{"compound": "H abstraction from adsorbed SiH3OC(CH3)(CHC(CH3)(O)), giving SiH2OC(CH3)(CHC(CH3)(O))* + H*, on Ir(111)", "method": "r²SCAN+rVV10//rev-vdW-DF2", "remark": "the same calculation in rev-vdW-DF2 missed its lab check; the barrier may be far too high, as the path may not begin at the reactant's lowest pose; it probably has a faster way to split; no saddle was found on the path; further bonds break past the saddle", "E_max(proposed path) − E(gas-phase reactant) [eV]": -1.15}
{"compound": "WOBr4* → WOBr3* + Br* on W(110)", "method": "r²SCAN+rVV10//rev-vdW-DF2", "remark": "the same calculation in rev-vdW-DF2 missed its lab check; no saddle, as the path falls straight to the products; a reactant or product has no intact minimum", "E_max(proposed path) − E(gas-phase reactant) [eV]": -6.08}
{"compound": "Co(CO)4(ads) → Co(CO)3(ads) + CO(ads) on mixed-terminated (Co/Si) CoSi(100)", "method": "rev-vdW-DF2", "remark": "this method missed its lab check; it probably has a faster way to split; no saddle was found on the path; a reactant or product has no intact minimum", "E_max(proposed path) − E(gas-phase reactant) [eV]": -2.81}
{"compound": "Al(C2H5)3(ads) → Al(C2H5)2(ads) + C2H5(ads) on mixed-terminated (Al/Ir) IrAl(110)", "method": "r²SCAN+rVV10//rev-vdW-DF2", "remark": "the same calculation in rev-vdW-DF2 missed its lab check; it probably has a faster way to split; no saddle, as the path falls straight to the products", "E_max(proposed path) − E(gas-phase reactant) [eV]": -2.34}
{"compound": "reaction AlH3(N(CH3)3)* → AlH2(N(CH3)3)* + H* on Ru(0001) precovered with 13.8 Al per nm²", "system": "slab cell with a surface area of 1.02 nm²", "method": "optB88-vdW//rev-vdW-DF2", "remark": "the same calculation in rev-vdW-DF2 missed its lab check on clean surfaces' barriers; the surface itself rearranges; no saddle, as the path falls straight to the products; further bonds break past the saddle", "E_max(proposed path) − E(gas-phase reactant) [eV]": -0.72}
{"compound": "decomposition of adsorbed SiBr2I2 to adsorbed SiBr2I and adsorbed I on the silicon-terminated (10-11) face of hexagonal MoSi2", "method": "RPBE//rev-vdW-DF2", "remark": "the surface itself rearranges; no saddle, as the path falls straight to the products", "E_max(proposed path) − E(gas-phase reactant) [eV]": 0.69}
{"compound": "reaction CuCl* → Cu* + Cl* on Al-terminated θ-CuAl2(001) precovered with 4.1 CH3 per nm²", "system": "slab cell with a surface area of 1.46 nm²", "method": "r²SCAN+rVV10//rev-vdW-DF2", "remark": "the same calculation in rev-vdW-DF2 missed its lab check on clean surfaces' barriers; the surface itself rearranges; no saddle, as the path falls straight to the products", "E_max(proposed path) − E(gas-phase reactant) [eV]": -3.69}
{"compound": "BBr3* → BBr2* + Br* on Mo(321)", "method": "rev-vdW-DF2", "remark": "this method missed its lab check; no saddle, as the path falls straight to the products; a reactant or product has no intact minimum; further bonds break past the saddle", "E_max(proposed path) − E(gas-phase reactant) [eV]": -2.98}
{"compound": "reaction O2* → 2 O* on N-terminated ε-TaN(10-11)", "method": "optB88-vdW//rev-vdW-DF2", "remark": "the same calculation in rev-vdW-DF2 missed its lab check; probably too high; it probably has a faster way to split; no saddle, as the path falls straight to the products; a reactant or product has no intact minimum", "E_max(proposed path) − E(gas-phase reactant) [eV]": -5.02}
{"compound": "reaction Cu(hfac)(cod)* → Cu(cod)* + hfac* on Cu(111)", "system": "cod: 1,5-cyclooctadiene, hfac: hexafluoroacetylacetonate", "method": "RPBE//rev-vdW-DF2", "remark": "no saddle was found on the path", "E_max(proposed path) − E(gas-phase reactant) [eV]": 1.93}
{"compound": "reaction SiI3N(C(CH3)(NCH3))(CH3)* → SiI2N(C(CH3)(NCH3))(CH3)* + I* on Sc/Si-terminated ScSi(010) (axes c < a < b)", "method": "rev-vdW-DF2", "remark": "this method missed its lab check; it probably has a faster way to split; no saddle, as the path falls straight to the products; a reactant or product has no intact minimum; further bonds break past the saddle", "E_max(proposed path) − E(gas-phase reactant) [eV]": -2.16}
{"compound": "reaction Ti(N(CH3)2)3(Cp)* → Ti(N(CH3)2)3* + (Cp)* on Al-terminated γ-TiAl(110)", "method": "RPBE//rev-vdW-DF2", "remark": "no saddle, and the path may rise further", "E_max(proposed path) − E(gas-phase reactant) [eV]": 1.44}
{"compound": "dissociation of adsorbed O2 to 2 adsorbed O atoms on the Si termination of PtSi(011) (cell with b < a < c)", "method": "r²SCAN+rVV10//rev-vdW-DF2", "remark": "the same calculation in rev-vdW-DF2 missed its lab check; it probably has a faster way to split; no saddle, as the path falls straight to the products; a reactant or product has no intact minimum", "E_max(proposed path) − E(gas-phase reactant) [eV]": -2.77}